Calculated properties

With TASK on r2SCAN geometries, we obtain for ZnTe (F-43m) at a substitutional Li doping level of 2.8×10²⁰ cm⁻³ (Zn-site dopant fraction x = 1.56%) (neutral dopant repeated periodically, cell clamped at the dopant-free r2SCAN+rVV10 lattice, SO coupling ignored) (remark: not checked against measurements) a valence band maximum relative to the Fermi level of 0.101 eV and a conduction band edge energy measured from the Fermi level of 2.728 eV. With LAK on r2SCAN geometries, we obtain for GaSb (F-43m) with 6.25% of the Ga atoms replaced by Zn (1.1×10²¹ cm⁻³) (neutral dopant repeated periodically, cell clamped at the dopant-free r2SCAN+rVV10 lattice, SO coupling ignored) (remark: not checked against measurements) a valence band maximum relative to the Fermi level of 0.375 eV and a conduction band edge energy measured from the Fermi level of 1.125 eV. With LAK on r2SCAN geometries, we obtain for AlSb (F-43m) at a substitutional C doping level of 5.4×10²⁰ cm⁻³ (Sb-site dopant fraction x = 3.12%) (neutral dopant repeated periodically, cell clamped at the dopant-free r2SCAN+rVV10 lattice, SO coupling ignored) (remark: not checked against measurements) a Fermi level position below the valence band maximum of the undoped host at the same hole concentration with a jellium background of 0.180 eV. Calculations on GaAlAs2 (space group P-4m2) in which Be replaces 6.25% of the Ga atoms (6.8×10²⁰ cm⁻³) (neutral dopants arranged periodically in an ordered alloy, fixed undoped r2SCAN cell, without spin-orbit interaction) with LAK on r2SCAN geometries (remark: not checked against measurements) yield a Fermi level position below the valence band maximum of the undoped host at the same hole concentration with a jellium background of 0.185 eV.